Relaxed structures from a DFT study of these cases:
- N on O's site with added H near the interface of amorphous SiO2 on amorphous InGaZnO4
- N on O's site near the interface of amorphous SiO2 on amorphous InGaZnO4

They can include metastable forms and reference structures, such as a clean host or a free molecule. Learned potentials proposed many of the starting structures, and made any amorphous part.

A periodic cell (Ga20HIn20NO149Si35Zn20, charge +5, net moment 1 μB), relaxed in r2SCAN:
246
Lattice="11 0 0 0 11 0 0 0 26.3236" pbc="T T T"
Si 9.38 10.041 0.12
O 7.684 9.899 0.225
O 4.734 10.212 0.215
Zn 8.951 2.055 0.404
O 6.798 1.847 0.477
Zn 0.481 5.782 0.506
O 1.602 7.425 0.486
O 9.842 0.47 0.616
O 4.711 3.641 0.646
Ga 6.332 0.093 0.729
O 2.166 2.426 0.742
O 2.06 10.31 0.805
In 5.409 5.736 0.896
O 9.574 5.984 0.998
O 10.07 8.949 1.137
O 6.547 7.477 1.181
In 8.567 7.566 1.733
Ga 0.983 8.709 1.791
Zn 3.073 3.789 1.936
O 9.208 3.23 1.961
O 1.185 4.7 2.111
In 1.911 0.918 2.163
O 6.112 10.818 2.527
Zn 4.676 9.364 2.561
Ga 10.819 3.572 2.714
O 4.339 5.37 2.698
O 2.822 8.42 2.777
Zn 7.962 2.376 3.037
O 0.154 7.447 3.038
O 0.774 10.194 3.172
O 0.565 2.016 3.342
O 3.534 10.927 3.322
O 3.298 2.559 3.515
O 6.205 2.833 3.497
O 8.205 8.519 3.563
Zn 0.993 5.872 3.729
Zn 3.758 6.984 3.723
Ga 5.559 4.508 3.818
O 7.034 5.621 3.838
Zn 7.53 10.29 3.794
In 5.079 1.171 4.016
Ga 2.33 9.739 4.076
O 8.566 0.93 4.156
O 5.198 8.256 4.225
O 10.486 4.466 4.383
In 10.658 0.609 4.58
In 10.042 8.141 4.61
Zn 6.916 7.428 4.74
O 2.463 6.146 4.976
In 8.545 4.92 5.069
Ga 2.634 2.145 5.183
O 6.311 10.901 5.308
O 1.713 0.574 5.476
O 4.842 4.605 5.527
O 10.118 9.897 5.595
O 8.721 6.893 5.739
O 2.749 9.043 5.694
Zn 5.108 9.347 5.907
O 4.323 1.822 6.017
O 7.483 3.391 6.146
Zn 10.9 3.507 6.138
O 0.278 7.247 6.126
In 7.835 1.171 6.273
O 1.877 3.491 6.3
Ga 3.16 4.933 6.263
O 9.999 1.766 6.364
Ga 2.033 7.542 6.494
Ga 5.602 3.473 6.827
O 6.278 7.958 6.842
O 9.612 4.734 7.112
Ga 10.081 6.57 7.336
In 2.183 10.497 7.257
O 3.276 6.431 7.41
Zn 10.016 10.16 7.429
O 4.375 10.099 7.608
O 6.241 1.876 7.737
O 8.14 10.471 7.718
Ga 4.69 0.905 7.825
O 3.908 3.878 7.88
Zn 5.305 6.596 7.862
Ga 7.531 8.745 7.908
Ga 8.099 4.026 8.027
O 6.368 4.867 8.063
O 1.777 8.614 8.204
Zn 10.363 1.677 8.349
O 0.408 10.996 8.346
O 2.895 1.197 8.413
Ga 2.353 2.97 8.412
O 8.924 7.561 8.438
O 0.501 6.107 8.636
O 8.557 2.359 8.79
O 0.544 3.183 8.823
In 2.386 6.932 9.392
O 4.593 7.549 9.51
Ga 10.801 4.714 9.586
O 5.394 0.508 9.723
Ga 7.022 1.499 9.675
Zn 4.801 4.085 9.676
O 8.893 5.039 9.684
O 7.078 8.68 9.776
In 4.837 9.553 9.802
Zn 0.937 9.63 9.857
Ga 8.133 6.848 10.069
O 3.054 3.059 10.259
O 6.303 3.089 10.342
O 3.644 5.551 10.584
O 2.855 10.149 10.707
O 10.442 10.507 10.743
In 2.745 1.166 10.895
In 8.602 9.633 10.919
O 1.426 8.006 11.018
O 8.041 0.713 11.111
O 6.722 6.014 11.082
In 7.821 4.061 11.268
O 0.543 5.052 11.251
Ga 4.968 6.713 11.264
O 9.205 7.489 11.428
Zn 2.404 4.342 11.522
Ga 10.115 1.15 11.638
O 9.473 2.955 11.72
O 0.924 1.759 11.906
O 4.698 8.5 12.022
In 0.158 6.929 12.297
O 4.917 3.516 12.598
In 2.572 9.05 12.593
Zn 10.899 3.868 12.726
O 7.715 9.383 12.795
O 3.374 1.054 12.944
N 6.006 3.506 12.928
Zn 7.737 0.528 13.173
O 4.431 5.996 13.153
Ga 5.963 9.098 13.241
O 5.819 10.97 13.218
O 9.768 0.194 13.291
O 2.212 4.47 13.415
O 2.092 7.143 13.501
Zn 8.567 7.773 13.463
O 10.095 5.529 13.586
O 10.387 8.47 13.588
O 1.21 10.321 13.715
H 5.173 5.755 13.761
Si 4.532 0.601 13.99
In 1.506 1.497 13.981
Si 2.932 5.816 13.95
Si 10.63 9.997 14.042
O 10.759 2.688 14.258
O 6.412 7.691 14.328
O 7.98 2.054 14.45
O 3.927 10.137 14.639
O 4.939 1.813 14.904
O 6.315 5.124 14.895
Si 9.413 2.537 15.129
Si 9.688 5.466 15.161
O 8.509 6.628 15.248
In 6.384 3.127 15.422
Si 6.85 6.571 15.411
O 3.38 5.734 15.496
O 8.953 4.06 15.572
O 10.2 10.123 15.602
O 2.192 1.792 15.832
O 10.944 5.687 16.118
Si 4.008 9.873 16.297
O 9.756 1.609 16.388
O 5.384 10.631 16.625
Si 9.508 0.041 16.742
O 4.241 8.342 16.676
O 7.894 10.864 16.743
O 6.454 6.932 16.912
O 4.57 3.875 16.96
Si 3.496 5.155 17.006
O 2.723 10.497 17.01
Si 2.405 1.093 17.25
O 6.295 1.983 17.358
Si 6.544 0.309 17.481
O 2.018 4.749 17.509
Si 0.524 5.419 17.619
Si 5.151 7.483 17.732
Si 4.912 2.684 18.045
O 4.207 6.196 18.021
O 3.719 1.647 18.06
O 1.179 1.294 18.249
O 10.099 10.711 18.188
O 0.64 6.884 18.281
O 10.512 4.457 18.43
O 5.738 8.318 18.986
O 6.426 10.898 19.02
Si 10.925 0.772 19.111
O 9.935 2.026 19.396
O 5.393 3.237 19.451
O 2.617 8.043 19.632
Si 1.153 7.343 19.741
Si 10.291 3.556 19.773
Si 5.809 9.682 19.921
O 4.271 9.955 20.323
O 0.426 0.058 20.445
O 3.148 4.095 20.425
O 0.156 8.417 20.423
O 0.674 3.491 20.595
Si 4.715 3.938 20.747
O 9.108 4.176 20.709
O 1.285 6.024 20.659
O 5.327 5.424 20.918
Si 3.309 8.791 20.904
Si 1.757 4.551 21.101
O 6.636 9.616 21.295
Si 0.61 9.713 21.307
O 4.107 7.679 21.778
O 2.151 9.497 21.766
O 4.962 3.044 22.059
Si 5.037 6.421 22.159
Si 8.83 3.955 22.29
O 7.549 3.013 22.537
O 6.478 6.963 22.603
O 10.768 9.858 22.648
O 6.044 0.808 22.747
O 1.922 4.569 22.704
Si 6.689 10.324 22.782
O 10.209 3.404 22.937
O 8.929 8.009 22.899
Si 6.119 2.392 22.983
O 8.549 5.367 23.112
O 8.264 10.556 23.107
O 4.355 5.522 23.349
Si 7.898 6.857 23.313
Si 9.423 9.482 23.401
Si 2.913 4.979 23.896
O 5.982 9.441 23.921
O 5.808 2.752 24.548
Si 10.615 3.378 24.506
O 2.318 6.277 24.685
O 0.767 2.282 24.804
O 3.001 3.643 24.84
O 7.663 6.925 24.935
O 9.758 9.503 24.977
O 2.889 9.019 25.061
O 3.023 0.844 25.179
O 9.142 3.092 25.193
O 10.921 4.846 25.171
Si 2.269 2.298 25.433
In 8.749 5.175 25.628
Si 2.775 7.493 25.649
In 6.162 8.385 25.61
Si 3.163 10.385 25.913
Si 5.994 3.133 26.102
O 4.326 7.162 26.107
O 6.896 4.496 26.3

A periodic cell (Ga20HIn20NO149Si35Zn20, charge +5, net moment 1 μB), relaxed in r2SCAN:
246
Lattice="11 0 0 0 11 0 0 0 26.3236" pbc="T T T"
Si 9.435 10.02 0.051
O 7.763 9.997 0.161
O 4.688 10.204 0.311
O 6.789 1.825 0.381
Zn 8.836 2.014 0.364
Zn 0.559 5.701 0.474
O 1.69 7.342 0.536
O 9.987 0.481 0.55
Ga 6.317 0.079 0.704
O 2.003 2.341 0.674
O 4.685 3.595 0.667
O 1.954 10.226 0.723
In 5.48 5.733 1
O 9.657 5.885 1.03
O 6.736 7.425 1.138
O 10.118 8.936 1.055
In 0.882 0.782 1.579
In 8.738 7.509 1.808
Ga 1.052 8.623 1.837
O 9.199 3.13 1.915
Zn 3.005 3.581 1.923
O 1.186 4.667 2.124
O 6.186 10.879 2.504
Zn 4.612 9.516 2.571
Ga 10.759 3.621 2.718
O 4.332 5.46 2.696
O 2.746 8.54 2.818
O 0.051 7.42 3.014
Zn 8.009 2.349 3.112
O 0.66 10.226 3.103
O 0.512 2.012 3.235
O 3.607 0.037 3.354
O 6.278 2.87 3.53
O 8.248 8.534 3.577
O 3.551 2.921 3.68
Zn 0.973 5.875 3.733
Zn 3.737 7.079 3.685
Ga 5.404 4.461 3.848
Zn 7.498 10.272 3.811
O 6.946 5.599 3.857
In 5.123 1.231 4.003
Ga 2.279 10.018 4.044
O 8.602 0.877 4.203
O 5.197 8.336 4.158
O 10.391 4.462 4.377
In 10.683 0.675 4.649
Zn 6.864 7.422 4.691
In 10.05 8.172 4.67
O 2.462 6.203 4.926
Ga 2.694 2.237 5.142
In 8.446 4.934 5.107
O 6.299 10.929 5.312
O 1.768 0.66 5.398
O 4.855 4.714 5.601
O 2.685 9.126 5.627
O 10.522 9.869 5.669
O 8.681 6.93 5.752
Zn 5.048 9.369 5.869
O 4.373 1.898 6.051
O 0.266 7.124 6.09
O 7.412 3.354 6.202
O 1.847 3.544 6.237
Zn 10.877 3.55 6.169
Ga 3.125 4.982 6.24
In 7.8 1.172 6.316
O 9.978 1.794 6.392
Ga 1.999 7.601 6.424
Ga 5.537 3.468 6.85
O 6.196 7.932 6.794
O 9.533 4.736 7.101
In 2.106 10.513 7.212
Ga 10.047 6.556 7.344
O 3.223 6.484 7.375
Zn 10.016 10.145 7.446
O 4.358 10.107 7.603
O 8.15 10.381 7.58
Ga 4.609 0.915 7.784
Ga 7.476 8.688 7.846
O 6.203 1.809 7.85
O 3.85 3.909 7.876
Zn 5.24 6.594 7.863
Ga 8.056 4.008 8.06
O 6.321 4.84 8.117
O 1.7 8.633 8.15
O 2.832 1.214 8.343
O 0.381 0.037 8.359
Zn 10.313 1.693 8.393
O 8.841 7.511 8.44
Ga 2.329 2.991 8.451
O 0.433 6.125 8.65
O 8.504 2.357 8.83
O 0.515 3.214 8.794
In 2.34 6.955 9.348
O 4.549 7.547 9.532
Ga 10.785 4.72 9.609
Ga 6.865 1.529 9.721
Zn 4.803 4.154 9.661
O 8.881 5 9.716
O 7.005 8.76 9.7
In 4.828 9.54 9.795
O 5.13 0.579 9.873
Zn 0.932 9.683 9.862
Ga 8.093 6.804 10.073
O 3.067 3.049 10.255
O 6.228 3.109 10.447
O 3.57 5.542 10.474
O 2.784 10.124 10.701
O 10.392 10.551 10.717
In 3.038 1.131 10.845
In 8.553 9.668 10.813
O 6.681 6.007 11.037
O 1.366 7.999 10.984
O 7.864 0.686 11.068
In 7.836 4.007 11.293
O 0.533 5.031 11.264
Ga 4.891 6.671 11.316
O 9.18 7.495 11.39
Zn 2.435 4.343 11.523
Ga 10.268 1.154 11.664
O 9.508 2.889 11.772
O 1.053 1.726 11.895
O 4.703 8.611 12.018
In 0.143 6.907 12.295
In 2.547 8.989 12.549
O 7.733 9.436 12.703
O 5.042 3.796 12.771
Zn 10.954 3.866 12.763
O 3.475 1.011 12.96
O 4.375 6.101 13.016
Zn 7.784 0.527 13.088
N 6.126 3.683 13.099
Ga 6.024 9.061 13.207
O 9.807 0.211 13.292
O 2.224 4.492 13.407
Zn 8.54 7.766 13.374
O 2.021 7.163 13.527
O 5.917 10.934 13.521
O 10.055 5.498 13.584
O 10.353 8.46 13.562
O 1.207 10.294 13.751
In 1.545 1.44 13.934
Si 3.01 5.864 13.858
Si 10.616 9.972 14.038
Si 4.531 0.505 14.058
O 6.626 7.649 14.23
O 10.831 2.642 14.29
O 8.005 2.002 14.467
O 3.845 10.161 14.755
O 4.857 1.852 14.975
Si 9.459 2.482 15.121
O 6.382 5.123 15.133
Si 9.711 5.439 15.177
H 3.952 2.124 15.373
O 3.419 5.764 15.44
Si 6.929 6.595 15.443
O 8.586 6.602 15.38
In 6.557 3.166 15.502
O 8.996 4.001 15.573
O 10.141 10.072 15.591
O 2.468 1.803 15.763
O 0.015 5.605 16.084
O 9.76 1.555 16.389
Si 3.961 9.888 16.394
O 5.342 10.665 16.691
O 4.161 8.37 16.797
O 7.883 10.834 16.835
Si 9.497 10.992 16.751
O 4.58 3.833 16.901
Si 3.561 5.175 16.926
O 6.492 7.172 16.87
O 2.685 10.544 17.105
Si 2.447 1.153 17.261
O 6.306 1.978 17.39
O 2.102 4.743 17.482
Si 6.531 0.296 17.551
Si 0.594 5.378 17.585
Si 5.176 7.514 17.754
O 4.33 6.149 17.972
O 1.127 1.44 18.09
O 3.729 1.692 18.119
Si 4.934 2.727 18.06
O 10.162 10.688 18.172
O 0.681 6.843 18.257
O 10.594 4.404 18.404
Si 10.987 0.787 19.044
O 5.727 8.311 19.054
O 6.383 10.902 19.092
O 9.975 1.993 19.416
O 5.411 3.337 19.435
Si 1.139 7.321 19.727
O 2.635 7.961 19.678
Si 10.345 3.532 19.758
Si 5.771 9.673 19.986
O 0.652 0.062 20.301
O 0.15 8.449 20.333
O 3.176 4.24 20.429
O 4.226 9.926 20.373
O 0.725 3.473 20.593
Si 4.734 4.012 20.748
O 9.132 4.151 20.651
O 1.18 6.029 20.696
O 5.42 5.457 20.976
Si 3.293 8.735 20.953
Si 1.754 4.584 21.114
Si 0.627 9.734 21.219
O 6.581 9.611 21.372
O 4.112 7.659 21.848
O 2.107 9.415 21.802
O 4.937 3.046 22.017
Si 8.822 3.954 22.229
Si 5.072 6.425 22.228
O 7.522 3.036 22.491
O 10.675 9.997 22.466
O 1.928 4.577 22.715
O 6.478 7.006 22.736
O 6.004 0.83 22.774
Si 6.645 10.346 22.845
O 10.183 3.377 22.892
O 8.949 8.054 22.855
Si 6.093 2.421 22.963
O 8.577 5.387 23
O 8.221 10.588 23.144
Si 7.971 6.863 23.298
Si 9.423 9.543 23.328
O 4.381 5.476 23.37
Si 2.938 4.936 23.91
O 5.964 9.5 24.031
O 5.777 2.817 24.514
Si 10.604 3.335 24.453
O 0.753 2.215 24.7
O 2.374 6.213 24.747
O 3.002 3.572 24.816
O 7.83 6.912 24.929
O 9.855 9.585 24.889
O 10.931 4.786 25.142
O 2.952 8.952 25.082
O 3.007 0.785 25.163
O 9.141 3.045 25.163
Si 2.241 2.238 25.374
In 6.27 8.308 25.613
In 8.771 5.127 25.676
Si 2.859 7.436 25.694
Si 3.155 10.339 25.93
Si 5.953 3.137 26.084
O 4.421 7.126 26.13
O 6.881 4.483 26.301

A periodic cell (Ga20HIn20NO149Si35Zn20, charge +5, net moment 1 μB), relaxed in r2SCAN:
246
Lattice="11 0 0 0 11 0 0 0 26.3236" pbc="T T T"
Si 9.414 10.014 0.083
O 7.744 9.998 0.195
O 4.694 10.201 0.29
O 6.787 1.829 0.41
Zn 8.835 2.019 0.373
Zn 0.544 5.704 0.465
O 1.678 7.345 0.529
O 9.979 0.479 0.556
Ga 6.305 0.086 0.722
O 2.001 2.337 0.675
O 4.677 3.592 0.672
O 1.959 10.223 0.73
In 5.463 5.731 0.982
O 9.639 5.905 1.004
O 6.701 7.436 1.146
O 10.102 8.945 1.098
In 0.877 0.775 1.573
In 8.702 7.507 1.801
Ga 1.058 8.617 1.84
O 9.207 3.148 1.917
Zn 3.007 3.565 1.927
O 1.193 4.669 2.112
O 6.178 10.877 2.522
Zn 4.628 9.511 2.602
Ga 10.776 3.618 2.714
O 4.348 5.467 2.703
O 2.762 8.54 2.819
O 0.078 7.413 3.019
Zn 8.009 2.374 3.107
O 0.666 10.221 3.115
O 0.518 2.007 3.228
O 3.62 0.036 3.379
O 6.278 2.88 3.537
O 8.251 8.538 3.576
O 3.541 2.922 3.691
Zn 1.001 5.87 3.723
Zn 3.749 7.08 3.691
Ga 5.434 4.485 3.849
Zn 7.523 10.289 3.809
O 6.974 5.616 3.853
In 5.13 1.239 4.026
Ga 2.287 10.014 4.046
O 8.61 0.904 4.194
O 5.206 8.332 4.189
O 10.427 4.466 4.377
In 10.69 0.678 4.648
Zn 6.889 7.434 4.701
In 10.066 8.179 4.655
O 2.475 6.198 4.935
In 8.482 4.947 5.095
Ga 2.706 2.23 5.157
O 6.331 10.939 5.32
O 1.763 0.665 5.416
O 4.878 4.722 5.606
O 2.676 9.133 5.633
O 8.708 6.93 5.749
O 10.424 9.891 5.669
Zn 5.087 9.39 5.878
O 4.372 1.897 6.067
O 0.286 7.162 6.097
O 7.456 3.39 6.187
Zn 10.9 3.563 6.164
Ga 3.148 4.987 6.243
In 7.829 1.193 6.311
O 1.876 3.539 6.281
O 10.002 1.811 6.384
Ga 2.021 7.606 6.434
O 6.244 7.969 6.812
Ga 5.57 3.481 6.851
O 9.58 4.751 7.114
In 2.153 10.53 7.225
Ga 10.075 6.575 7.341
O 3.246 6.488 7.381
Zn 10.025 10.158 7.472
O 4.363 10.122 7.59
O 8.155 10.434 7.656
Ga 4.67 0.925 7.834
O 6.244 1.866 7.802
Zn 5.282 6.595 7.822
O 3.885 3.931 7.899
Ga 7.513 8.723 7.878
Ga 8.082 4.027 8.047
O 6.354 4.87 8.108
O 1.739 8.645 8.172
O 0.416 0.047 8.354
O 2.875 1.224 8.39
Zn 10.357 1.704 8.375
Ga 2.351 3.002 8.423
O 8.903 7.556 8.439
O 0.472 6.134 8.654
O 8.55 2.364 8.809
O 0.541 3.22 8.81
In 2.371 6.961 9.358
O 4.581 7.555 9.49
Ga 10.793 4.731 9.598
Ga 6.976 1.514 9.697
Zn 4.808 4.125 9.68
O 8.886 5.039 9.7
O 7.055 8.702 9.748
O 5.309 0.537 9.775
In 4.83 9.556 9.778
Zn 0.943 9.66 9.85
Ga 8.117 6.845 10.066
O 3.065 3.071 10.263
O 6.287 3.104 10.379
O 3.621 5.576 10.58
O 2.843 10.146 10.694
O 10.42 10.512 10.718
In 2.825 1.166 10.881
In 8.582 9.638 10.899
O 1.414 8.014 11.003
O 8.002 0.708 11.1
O 6.71 6.024 11.083
Ga 4.955 6.726 11.248
In 7.828 4.055 11.281
O 0.539 5.051 11.259
O 9.195 7.492 11.416
Zn 2.405 4.35 11.521
Ga 10.146 1.147 11.632
O 9.483 2.94 11.72
O 0.955 1.741 11.887
O 4.693 8.506 12.018
In 0.152 6.932 12.282
O 4.92 3.54 12.628
In 2.566 9.047 12.574
Zn 10.904 3.866 12.731
O 7.716 9.38 12.779
O 3.398 1.043 12.944
N 6.011 3.522 12.949
O 4.426 6.008 13.15
Zn 7.74 0.527 13.154
Ga 5.967 9.091 13.233
O 5.83 10.959 13.241
O 9.773 0.189 13.275
O 2.212 4.474 13.416
Zn 8.561 7.765 13.447
O 2.084 7.146 13.493
O 10.082 5.526 13.577
O 10.382 8.462 13.58
O 1.209 10.31 13.712
H 5.17 5.782 13.759
Si 2.928 5.822 13.946
Si 4.544 0.596 14.006
In 1.518 1.484 13.955
Si 10.627 9.989 14.031
O 10.771 2.676 14.255
O 6.433 7.684 14.318
O 7.991 2.045 14.443
O 3.931 10.143 14.66
O 4.96 1.808 14.916
O 6.323 5.125 14.913
Si 9.422 2.526 15.123
Si 9.692 5.46 15.156
O 8.521 6.625 15.261
In 6.405 3.125 15.424
Si 6.863 6.573 15.416
O 3.381 5.747 15.492
O 8.962 4.05 15.567
O 10.181 10.114 15.588
O 2.227 1.782 15.799
O 10.96 5.669 16.101
Si 4.01 9.875 16.313
O 9.757 1.599 16.385
Si 9.511 0.03 16.741
O 4.236 8.344 16.694
O 5.386 10.626 16.657
O 7.899 10.855 16.783
O 4.582 3.875 16.945
O 6.465 6.954 16.913
Si 3.51 5.156 16.995
O 2.723 10.5 17.024
Si 2.416 1.103 17.228
O 6.304 1.979 17.374
Si 6.545 0.306 17.51
O 2.034 4.739 17.502
Si 0.536 5.398 17.603
Si 5.158 7.484 17.738
Si 4.917 2.689 18.036
O 4.225 6.187 18.018
O 3.721 1.656 18.053
O 1.177 1.337 18.202
O 10.137 10.695 18.172
O 0.64 6.859 18.276
O 10.526 4.427 18.406
O 5.739 8.312 19.003
Si 10.959 0.768 19.082
O 6.416 10.895 19.052
O 9.951 1.999 19.397
O 5.379 3.255 19.442
O 2.614 8.002 19.644
Si 1.135 7.331 19.736
Si 10.302 3.535 19.753
Si 5.794 9.673 19.942
O 4.25 9.93 20.335
O 0.517 0.057 20.396
O 3.151 4.17 20.428
O 0.144 8.43 20.387
O 0.682 3.489 20.585
Si 4.712 3.953 20.742
O 9.096 4.146 20.665
O 1.226 6.031 20.689
O 5.382 5.411 20.944
Si 3.303 8.753 20.915
Si 1.742 4.566 21.107
O 6.599 9.603 21.333
Si 0.621 9.714 21.273
O 4.111 7.649 21.79
O 2.138 9.444 21.782
O 4.923 3.021 22.036
Si 8.805 3.937 22.243
Si 5.052 6.403 22.181
O 7.51 3.018 22.511
O 10.739 9.907 22.582
O 1.907 4.559 22.712
O 6.47 6.97 22.671
O 6.016 0.804 22.772
Si 6.667 10.324 22.813
O 10.173 3.362 22.895
O 8.933 8.021 22.869
Si 6.084 2.394 22.972
O 8.563 5.361 23.041
O 8.246 10.564 23.111
O 4.357 5.481 23.346
Si 7.934 6.842 23.294
Si 9.42 9.498 23.358
Si 2.921 4.936 23.897
O 5.991 9.461 23.991
O 5.767 2.78 24.529
Si 10.596 3.327 24.454
O 0.747 2.211 24.706
O 2.356 6.215 24.734
O 2.993 3.578 24.816
O 7.761 6.896 24.922
O 9.8 9.535 24.931
O 10.922 4.781 25.139
O 2.943 8.955 25.077
O 3.002 0.786 25.163
O 9.135 3.039 25.168
Si 2.237 2.241 25.373
In 6.24 8.321 25.616
In 8.756 5.129 25.65
Si 2.843 7.436 25.682
Si 3.152 10.339 25.925
Si 5.947 3.129 26.091
O 4.403 7.122 26.119
O 6.872 4.477 26.299

A periodic cell (Ga20HIn20NO149Si35Zn20, charge +5, net moment 1 μB), relaxed in r2SCAN:
246
Lattice="11 0 0 0 11 0 0 0 26.3236" pbc="T T T"
Si 9.425 10.021 0.071
O 7.755 10.002 0.181
O 4.691 10.209 0.304
O 6.787 1.831 0.403
Zn 8.835 2.022 0.368
Zn 0.552 5.705 0.461
O 1.681 7.348 0.539
O 9.983 0.485 0.556
Ga 6.312 0.086 0.72
O 2.001 2.342 0.673
O 4.68 3.599 0.679
O 1.959 10.228 0.731
In 5.474 5.739 1.003
O 9.649 5.9 1.013
O 6.721 7.437 1.144
O 10.11 8.947 1.084
In 0.88 0.781 1.575
In 8.722 7.511 1.806
Ga 1.054 8.623 1.844
O 9.202 3.138 1.921
Zn 3.009 3.568 1.929
O 1.191 4.666 2.111
O 6.185 10.871 2.519
Zn 4.621 9.513 2.59
Ga 10.771 3.616 2.711
O 4.34 5.462 2.709
O 2.757 8.539 2.822
O 0.069 7.419 3.026
Zn 8.01 2.355 3.113
O 0.668 10.225 3.111
O 0.518 2.008 3.235
O 3.618 0.034 3.38
O 6.277 2.864 3.539
O 8.252 8.525 3.585
O 3.545 2.926 3.698
Zn 0.998 5.87 3.714
Zn 3.744 7.078 3.693
Zn 7.518 10.271 3.812
Ga 5.414 4.46 3.853
O 6.956 5.597 3.855
In 5.134 1.224 4.034
Ga 2.285 10.011 4.051
O 8.611 0.884 4.2
O 5.203 8.329 4.181
O 10.416 4.467 4.371
In 10.692 0.661 4.644
Zn 6.875 7.416 4.696
In 10.057 8.155 4.679
O 2.47 6.187 4.932
In 8.468 4.934 5.096
Ga 2.708 2.219 5.16
O 6.329 10.92 5.325
O 1.766 0.652 5.417
O 4.872 4.703 5.615
O 2.665 9.116 5.633
O 10.464 9.868 5.674
O 8.691 6.915 5.759
Zn 5.077 9.37 5.88
O 4.369 1.879 6.071
Zn 10.9 3.553 6.137
O 0.279 7.12 6.113
O 7.453 3.37 6.185
Ga 3.142 4.972 6.242
In 7.828 1.176 6.316
O 1.872 3.526 6.285
O 10.008 1.8 6.375
Ga 2.014 7.587 6.429
O 6.224 7.933 6.81
Ga 5.564 3.458 6.858
O 9.581 4.724 7.111
In 2.147 10.511 7.229
O 3.237 6.471 7.378
Ga 10.081 6.537 7.367
Zn 10.029 10.146 7.47
O 4.347 10.096 7.589
O 8.158 10.394 7.631
Ga 4.671 0.893 7.845
O 6.238 1.846 7.802
O 3.883 3.912 7.913
Zn 5.274 6.571 7.854
Ga 7.511 8.685 7.854
Ga 8.087 3.998 8.043
O 6.359 4.839 8.117
O 1.716 8.617 8.171
O 0.413 0.038 8.361
O 2.876 1.207 8.401
Zn 10.366 1.699 8.357
Ga 2.357 2.986 8.442
O 8.894 7.519 8.441
O 0.459 6.104 8.703
O 8.544 2.324 8.784
O 0.551 3.195 8.847
In 2.372 6.933 9.354
O 4.556 7.521 9.517
Ga 10.798 4.693 9.644
Ga 6.977 1.491 9.695
Zn 4.811 4.102 9.693
O 8.897 4.996 9.712
O 7.036 8.669 9.718
O 5.327 0.494 9.762
In 4.837 9.519 9.8
Zn 0.923 9.604 9.834
Ga 8.091 6.802 10.047
O 3.062 3.03 10.3
O 6.259 3.049 10.409
O 3.587 5.527 10.54
O 2.799 10.112 10.666
O 10.405 10.419 10.719
In 2.777 1.124 10.866
In 8.556 9.579 10.869
O 6.676 5.991 11.018
O 1.396 7.95 11.016
O 8.032 0.668 11.075
In 7.774 4.061 11.286
O 0.562 4.982 11.335
Ga 4.912 6.689 11.309
O 9.153 7.435 11.421
Zn 2.414 4.339 11.525
Ga 10.085 1.077 11.582
O 9.413 2.883 11.677
O 0.897 1.663 11.861
O 4.696 8.594 11.977
In 0.116 6.909 12.307
In 2.568 9.011 12.535
O 4.997 3.796 12.685
Zn 10.753 3.805 12.697
O 7.699 9.409 12.752
O 3.343 1.033 12.94
N 6.082 3.685 13.013
O 4.447 6.167 13.048
Zn 7.739 0.511 13.142
Ga 5.955 9.106 13.229
O 5.822 10.988 13.245
O 9.789 0.158 13.284
Zn 8.47 7.733 13.425
O 2.383 4.551 13.542
O 10.076 5.482 13.588
O 2.055 7.18 13.555
O 10.3 8.396 13.593
O 1.17 10.184 13.739
In 1.405 1.291 13.925
Si 4.527 0.628 13.987
Si 3.149 6.043 13.955
Si 10.569 9.911 14.043
O 10.788 2.654 14.234
H 2.598 3.861 14.191
O 6.516 7.684 14.277
O 8.012 2.02 14.439
O 3.933 10.174 14.661
O 4.928 1.873 14.867
O 6.381 5.079 15.027
Si 9.442 2.499 15.118
Si 9.688 5.447 15.174
O 8.527 6.6 15.3
In 6.44 3.103 15.429
Si 6.859 6.558 15.412
O 3.483 5.854 15.516
O 9.007 4.013 15.588
O 10.121 10.049 15.598
O 2.2 1.851 15.704
O 10.972 5.677 16.097
Si 3.993 9.931 16.313
O 9.796 1.551 16.356
O 4.198 8.41 16.737
O 5.368 10.681 16.67
Si 9.501 0.002 16.751
O 7.886 10.88 16.834
O 6.446 7.051 16.878
O 4.585 3.935 16.959
Si 3.556 5.237 17.015
O 2.686 10.58 16.965
Si 2.391 1.185 17.156
O 6.29 2.013 17.38
Si 6.526 0.342 17.539
O 2.067 4.805 17.469
Si 0.553 5.425 17.596
Si 5.167 7.554 17.744
O 3.689 1.724 17.994
Si 4.901 2.738 18.029
O 1.148 1.405 18.129
O 4.255 6.25 18.06
O 10.159 10.692 18.173
O 0.634 6.882 18.281
O 10.569 4.43 18.404
O 5.755 8.37 19.011
Si 10.983 0.789 19.053
O 6.377 10.956 19.085
O 9.966 2.005 19.397
O 5.356 3.266 19.452
Si 1.118 7.351 19.746
O 2.602 8.012 19.667
Si 10.322 3.542 19.75
Si 5.778 9.716 19.968
O 0.596 0.077 20.345
O 3.151 4.228 20.435
O 0.13 8.461 20.382
O 4.231 9.945 20.364
O 0.695 3.497 20.595
O 9.107 4.153 20.651
O 1.19 6.05 20.7
Si 4.707 3.98 20.751
Si 3.29 8.761 20.94
O 5.4 5.428 20.961
Si 1.736 4.594 21.117
Si 0.621 9.748 21.255
O 6.588 9.639 21.355
O 4.107 7.658 21.806
O 2.117 9.443 21.807
O 4.909 3.042 22.043
Si 8.805 3.954 22.229
Si 5.059 6.419 22.195
O 7.502 3.044 22.497
O 10.697 9.987 22.529
O 1.908 4.583 22.72
O 6.472 6.999 22.689
O 6.002 0.831 22.792
Si 6.649 10.349 22.839
O 10.166 3.373 22.891
O 8.938 8.053 22.863
Si 6.079 2.422 22.975
O 8.57 5.386 23.012
O 8.224 10.588 23.151
Si 7.949 6.863 23.287
Si 9.418 9.535 23.349
O 4.364 5.493 23.357
Si 2.928 4.943 23.906
O 5.966 9.484 24.012
Si 10.594 3.337 24.449
O 5.774 2.817 24.531
O 0.747 2.222 24.701
O 2.998 3.578 24.814
O 2.366 6.214 24.755
O 7.785 6.908 24.918
O 9.831 9.561 24.916
O 10.92 4.792 25.133
O 2.948 8.956 25.085
O 3 0.788 25.163
O 9.134 3.05 25.167
Si 2.236 2.244 25.371
In 6.252 8.319 25.616
In 8.759 5.137 25.658
Si 2.851 7.439 25.697
Si 3.154 10.343 25.93
Si 5.951 3.14 26.098
O 4.411 7.129 26.137
O 6.88 4.485 26.317
